(111)[1-10] symmetric tilt grain boundary in θ-CuAl2; r2SCAN (remark: a lower structure may exist); radius of the largest interstitial hole, to the nearest nucleus: 2.11 Å
Σ15 (5-12)[11-2] symmetric tilt grain boundary in fcc Rh; r2SCAN; radius of the largest interstitial hole, to the nearest nucleus: 2.28 Å
the Σ17 (334)[1-10] symmetric tilt grain boundary in fcc Au; r2SCAN (remark: a lower structure may exist; may depend on the cell's size); radius of the largest interstitial hole, to the nearest nucleus: 2.23 Å
the Σ99 (557)[1-10] symmetric tilt grain boundary in fcc Cu; r2SCAN (remark: a lower structure may exist; may depend on the cell's size); radius of the largest interstitial hole, to the nearest nucleus: 1.91 Å
(21-32) twin boundary in hcp Re; r2SCAN; radius of the largest interstitial hole, to the nearest nucleus: 2.02 Å
Σ21 (111) twist grain boundary in rock-salt MgO; r2SCAN; radius of the largest interstitial hole, to the nearest nucleus: 1.94 Å
67° (-4 7 -1)/(1 -6 13) asymmetric grain boundary in C11b MoSi2; r2SCAN; radius of the largest interstitial hole, to the nearest nucleus: 2.15 Å
Σ51 (551)[1-10] symmetric tilt grain boundary in diamond-cubic Si; r2SCAN; radius of the largest interstitial hole, to the nearest nucleus: 2.72 Å
Hf (hcp) bicrystal with a (11-24) symmetric tilt boundary, rotation axis [1-100]; r2SCAN (remark: a lower structure may exist; may depend on the cell's size; the boundary is a wide layer); radius of the largest interstitial hole, to the nearest nucleus: 2.23 Å
the Σ3 (111)[1-10] symmetric tilt grain boundary in rock-salt HfN; r2SCAN; radius of the largest interstitial hole, to the nearest nucleus: 1.97 Å
Σ29 (730)[001] symmetric tilt grain boundary in rock-salt TiN; r2SCAN; radius of the largest interstitial hole, to the nearest nucleus: 2.31 Å
Σ51 (772)[1-10] symmetric tilt grain boundary in bcc Mo; r2SCAN; radius of the largest interstitial hole, to the nearest nucleus: 2.14 Å